With HSE06 on r2SCAN+rVV10 geometries, we obtain for tetragonal (P42/nmc) Hf0.5Zr0.5O2 with Gd on 6.25% of the cation sites and compensating vacancies on 1.56% of the O sites (clamped to the polar phase's (001) plane at +1% biaxial strain, in its own lowest orientation, one quasi-random Hf15Zr15Gd2O63 cell) (remark: not checked against measurements; the tetragonal cell is distorted, and is tetragonal only on average; 4f levels left out) an offset of the highest occupied level from that of the polar Pca2_1 film, aligned at the anions of -0.08 eV and a ΔE_CBM vs polar Pca21 film (anion alignment) of 0.71 eV.

Calculations on F⁺ fragment ion production via e⁻ + ZrF4(OH2) → ZrF3(OH2) + F⁺ + 2e⁻ in the gas phase with PBE0-D3(BJ)//ωB97X-D3(BJ) (remark: not checked against measurements) yield a 0 K thermochemical threshold energy of 24.01 eV.

With rev-vdW-DF2//r2SCAN+rVV10, we obtain for the reaction O-H* + Hf(NMe2)4 → O-Hf(NMe2)3* + HNMe2 (Hf(NMe2)4 = tetrakis(dimethylamido)hafnium) on hydroxylated wurtzite ZnO(0001) (5.6 bridging OH/nm²) (1.08 nm² supercell) (remark: r2SCAN+rVV10 missed its lab check on barriers; crowded by its periodic images; includes a rearrangement of the surface; the polar slab has an unscreened field) a surface reaction barrier starting from the adsorbed state of 0.35 eV.

Calculations on the etch step (*O)2Si(OH)2 + H2O(g) + H2O(g) → (*O)Si(OH)3 + *OH + H2O(g) (H2O breaking the Si-O back bond, with a second H2O as the proton's relay; once the site has reacted with 1 H2O) on α-cristobalite SiO2(101) with 4.9 single silanols per nm² (1.63 nm² cell) with RPBE//r2SCAN+rVV10 (remark: r2SCAN+rVV10 missed its lab check on barriers; a higher saddle may lie on the way) yield an E(TS) − E(adsorbed state) of 1.58 eV, a TS energy relative to separated reactants of 0.88 eV and a barrier for the reverse step, starting from the adsorbed products of 0.90 eV.

Calculations on gaseous RhF2 (name: rhodium difluoride) with ωB97X-D3(BJ) yield a central atom–ligand distance d(Rh–F) of 1.848 Å and a F–Rh–F angle of 180 degrees.

Calculations on N on Se's site beside N on Se's site across the layer in free-standing monolayer 2H-WSe2 with rev-vdW-DF2 yield a favoured charge state q for E_F in the middle of the gap of 0.00 e.

With rev-vdW-DF2//r2SCAN+rVV10, we obtain for bis(2,4-dimethylpentadienyl)ruthenium adsorbed on Si(100)-(2×1), with one H on each dimer atom (1.18 nm² cell) (remark: not checked against measurements; crowded by its periodic images) an adsorption energy for molecular (undissociated) adsorption, negative if favourable of -0.58 eV.

Calculations on Ce-substituted Pca2₁ Hf0.5Zr0.5O2, 6.25% of cation sites ((001) film, -1% epitaxial strain, one Hf15Zr15Ce2O64 SQS supercell) with r2SCAN+rVV10 yield a mean net Bader charge of Ce of 2.41 e, a mean net Bader charge of Hf of 2.73 e, a mean net Bader charge of Zr of 2.69 e and a mean net Bader charge of O of -1.35 e.

With harmonic transition-state theory on r2SCAN+rVV10//rev-vdW-DF2, we obtain for surface decomposition of CH3C(CH3)N* to CH3C(CH2)N* + H* on the Al termination of Al3Ta(110) (remark: the same calculation in rev-vdW-DF2 missed its lab check on barriers) a log10(k_1/s⁻¹), forward step, T = 200 °C of 0.9, a log10(k_1/s⁻¹), forward step, T = 300 °C of 2.8, a log10(k_1/s⁻¹), forward step, T = 400 °C of 4.1 and a log₁₀(k_−1/s⁻¹), reverse step, per site with θ = 1 for each reacting adsorbate, T = 300 °C of 8.9.

With optB88-vdW//rev-vdW-DF2, we obtain for the surface reaction *HCl → *Cl + *H on the Mo(110) surface already carrying 5.3 chlorine atoms per nm² (surface cell area 1.12 nm²) (remark: the same calculation in rev-vdW-DF2 missed its lab check on clean surfaces' barriers; an adsorbed state may be short-lived; the saddle is mainly another motion than the bond's breaking) an intrinsic activation energy of the surface step, from the adsorbed reactant of 0.21 eV.

With PBEsol + Boltzmann transport with a constant mean free path, we obtain for Hf3AlN (Cmcm) (r²SCAN geometry, a < c < b setting) (remark: the same calculation in r2SCAN missed its lab check; so anisotropic that a polycrystal's value can lie far from the mean) a low-field Hall coefficient R_0 for H ∥ a at T = 295 K of 11.3 ×10⁻¹⁰ m³/C, an initial slope dρ_H/dB of the ordinary Hall resistivity for B ∥ b at 295 K (negative if electron-like) of 0.951 ×10⁻¹⁰ m³/C, an ordinary Hall coefficient R_0 in the low-field limit (T = 295 K, H ∥ c, negative for electrons) of -3.15 ×10⁻¹⁰ m³/C and a low-field ordinary Hall constant at 295 K, averaged over field directions (positive if hole-like) of 3.02 ×10⁻¹⁰ m³/C.

Calculations on the gas-phase ion-pair formation e⁻ + BCl(NH3) → BCl⁻ + NH3⁺ + e⁻ with ωB97M-V//ωB97X-D3(BJ) (remark: not checked against measurements) yield a 0 K thermochemical threshold energy of 10.46 eV.